{"formula": "cubic BiRhS", "sg": "#198", "xc": "r2SCAN+rVV10", "V/N [Å³/atom]": 19}
{"formula": "orthorhombic Sr3Mg3Hg8", "sg": "#71", "xc": "r²SCAN", "phonon-limited resistivity along the most conductive direction at 300 K [micro-ohm cm]": 34.34}
{"formula": "SmPdGe", "sg": "Pnma", "case": "(101) surface", "xc": "r²SCAN", "vacuum work function [eV]": 3.0}
{"formula": "orthorhombic YCoGe", "sg": "#62", "xc": "r2SCAN+DMFT at 600 K with a fixed double counting, paramagnetic, with an assumed rate for phonons", "remark": "with mostly assumed scattering", "electrical resistivity at 600 K from dynamical mean-field theory [micro-ohm cm]": 125, "paramagnetic DMFT Seebeck coefficient at 600 K [μV K⁻¹]": -6}
{"formula": "Ca3Nb2O8", "sg": "R-3m", "xc": "r²SCAN", "V/N [Å³/atom]": 14}
{"formula": "tetragonal SrAu8Zn4", "sg": "#139", "xc": "r²SCAN", "formation energy from the elements [eV atom⁻¹]": -0.4}
{"formula": "orthorhombic Y3AlO6", "sg": "#36", "xc": "a learned potential, at 300 K with vibrations, on a structure that the potential relaxed and DFT didn't", "mean atomic volume at T = 300 K from a machine-learned force field with lattice vibrations [Å³/atom]": 13.04}
{"formula": "cubic Ti3Ru4Si", "sg": "#229", "xc": "r²SCAN", "V/N [Å³/atom]": 14}
{"formula": "trigonal RbCu3O2", "sg": "#164", "xc": "r²SCAN", "high-frequency relative permittivity": 4.55, "lowest optical phonon frequency ω_opt(Γ) [1/cm]": 43, "highest Γ-point phonon frequency including LO–TO splitting [1/cm]": 644, "frequency of the softest polar mode [1/cm]": 43, "birefringence in the static limit": 1.229}
{"formula": "orthorhombic LaNi2Al5", "sg": "#71", "xc": "r²SCAN", "formation energy from the elements [eV atom⁻¹]": -0.6}
{"formula": "eulytine (bismuth orthosilicate)", "xc": "a photodiode's simulation (drift-diffusion, with HSE06's gap and AMSET on r2SCAN's bands)", "PD bandwidth [GHz]": 0.53, "η × f_3dB [GHz]": 0.53, "saturation photocurrent per unit area [A/cm²]": 74.5, "QE (λ = 248 nm) [%]": 100}
{"formula": "Ni2GeO4", "sg": "Fd-3m", "xc": "r2SCAN+U, Reuss's bound at 300 K", "bulk modulus at 300 K (Reuss average, r2SCAN+U) [GPa]": 200.2, "expt.": "bulk modulus 203 GPa"}